Simulation summary

[HISS] YAu5 (P-62m) (remark: doubtful: the average over energy may be far from the value at the Fermi level itself, and can even change the other way): electronic DOS in a window of about ±0.2 eV centered on the Fermi energy = 0.345 states/eV per atom
[HSE06 hybrid DFT] Cu₄NbMg (F-43m): electronic DOS in a window of about ±0.2 eV centered on the Fermi energy = 0.567 states/eV per atom
[rVV10] Sn₄Cu₂In (R-3m): electronic DOS in a window of about ±0.2 eV centered on the Fermi energy = 0.376 states/eV per atom
[DFT (PBEsol)] CuNiSb₂ (P-3m1), -1% biaxial strain in the (11-20) plane: electronic DOS in a window of about ±0.2 eV centered on the Fermi energy = 0.384 states/eV per atom, average Fermi velocity = 7.321 10⁵ m/s, strain energy per atom = 1.939 meV/atom, avg. in-plane stress (+ = tension) = -1.780 GPa
[DFT-LDA] GaAgZr₄ (I422): electronic DOS in a window of about ±0.2 eV centered on the Fermi energy = 1.162 states/eV per atom
[DFT (PBEsol)] CdCaGe (P4/nmm), on the lattice of CaMgGe: electronic DOS in a window of about ±0.2 eV centered on the Fermi energy = 0.218 states/eV per atom
[WC] AlAu₅Hf (P4/mmm): electronic DOS in a window of about ±0.2 eV centered on the Fermi energy = 0.490 states/eV per atom
[LDA (VWN)] hcp Ni (P63/mmc), +1.5% shear strain between [1-100] and [11-20]: electronic DOS in a window of about ±0.2 eV centered on the Fermi energy = 1.980 states/eV per atom, average Fermi velocity = 2.007 10⁵ m/s, spin polarization near EF = -82.26 %, highest spin magnetic moment among all atomic sites = 0.643 μ_B; vs experiment: unstrained Ni (fcc, Fm-3m): ordered moment = 0.6 μB (for Ni, 0 K, neutron diffraction)
[DFT (PBEsol)] AgSbS (Pmn2₁), on the lattice of CuSbS: electronic DOS in a window of about ±0.2 eV centered on the Fermi energy = 0.306 states/eV per atom
[DFT-LDA] Pt₂FeMg (P4/mmm), +1% biaxial strain in the (001) plane: electronic DOS in a window of about ±0.2 eV centered on the Fermi energy = 0.547 states/eV per atom, average Fermi velocity = 4.684 10⁵ m/s, spin polarization near EF = -49.57 %, highest spin magnetic moment among all atomic sites = 2.976 μ_B
[DFT-LDA] W₂P₃ (P6₃/mmc): electronic DOS in a window of about ±0.2 eV centered on the Fermi energy = 0.773 states/eV per atom
[DFT-LDA] V₂W₃C₅ (P-6m2): electronic DOS in a window of about ±0.2 eV centered on the Fermi energy = 0.547 states/eV per atom
[MS-PBEl] Sc4As3S (Cmmm), +1% biaxial strain in the (001) plane: electronic DOS in a window of about ±0.2 eV centered on the Fermi energy = 0.227 states/eV per atom
[LAK] SrMg2Sn2 (I4/mmm), -1.2% uniaxial strain along [110]: electronic DOS in a window of about ±0.2 eV centered on the Fermi energy = 0.311 states/eV per atom, strain energy per atom = 0.632 meV/atom, uniaxial stress σ (positive in tension) = -0.535 GPa
[DFT (PBEsol)] Pt (Fm-3m), -0.5% biaxial strain in the (110) plane: electronic DOS in a window of about ±0.2 eV centered on the Fermi energy = 1.755 states/eV per atom, average Fermi velocity = 4.387 10⁵ m/s, direction-averaged ωp = 8.893 eV, mean ρ0 × λ over crystal directions = 3.486 10⁻¹⁶ Ω m², strain energy per atom = 0.670 meV/atom, avg. in-plane stress (+ = tension) = -1.513 GPa; vs experiment: unstrained Pt (fcc, Fm-3m): plasma energy = 5.15 eV (optical)
[HSE06 hybrid DFT] NiP2 (Pnnm), on the lattice of NiAs2: electronic DOS in a window of about ±0.2 eV centered on the Fermi energy = 0.257 states/eV per atom